{"formula": "Pb2CdSe2Te (11-20)", "sg": "P-3m1, #164", "case": "8.6 Å slab", "xc": "LAK", "remark": "doubtful: it includes the strain energy of another functional's geometry", "E_surf [J/m²]": 0.14}
{"formula": "Ba2Au3Si", "sg": "Pmm2, #25", "case": "V_Au[0] (next to 2 Si), pure-element reservoirs, 24-atom supercell", "xc": "LDA", "remark": "doubtful: it includes the strain energy of another functional's geometry", "formation energy E_f [eV]": 1.72}
{"formula": "IrZn8 (100)", "sg": "I4/mmm, #139", "case": "8.1 Å slab", "xc": "GGA-PBEsol", "workfunction [eV]": 3.99}
{"formula": "PtCu2Al (110)", "sg": "F-43m, #216", "case": "4.2 Å slab", "xc": "EAM (force field)", "E_surf [J/m²]": 1.65}